Task: estimate the LDA result for a (11$\bar{2}$0) slab of WN (around 7 Å in thickness).
Answer: electronic density of states near the Fermi level (within about 0.2 eV) 0.652 states/eV per atom

Task: estimate the GGA-PBE result for the (11$\bar{2}$0) surface of Ta$_2$C in R$\bar{3}$m, no. 166 (film thickness 4.6 Å).
Answer: electronic density of states near the Fermi level (within about 0.2 eV) 0.765 states/eV per atom